Calculated properties

r²SCAN on r²SCAN+rVV10 geometries run on bare NiAl(110), Ni atom (bonded to 4 C, and to 2 Ni and 2 Al of the surface) of intact adsorbed Ni(CO)4, coverage 1.08 per nm² (remark: partly dissociated, with a bond stretched by over 18%; at best metastable, as a reacted form is lower) finished: initial-state Bader charge of Ni (no core hole) = 0.09 e, net Bader charge of the core-ionized nickel atom, core-hole charge included = 0.33 e, core-hole-induced increase in the adsorbate's Bader electron count (overestimates CT) = 0.69
r²SCAN on r²SCAN+rVV10 geometries run on pristine NiSi(010) in the Pnma setting with b as the smallest lattice parameter, surface Ni atom (bonded to 5 Si, and to Al of the adsorbate; 0.1 Å below the adsorbate-free surface's top heavy atom) beside reacted AlMe3 (split into C2H6Al (on Ni and Si) and CH3 (on Si)), coverage 0.89 × 10¹⁴ cm⁻² (remark: the thin slab distorts; the surface is metastable, as it has a lower form; other products may be lower) finished: initial-state Bader charge of Ni (no core hole) = -0.59 e, net Bader charge of the core-ionized nickel atom, core-hole charge included = -0.19 e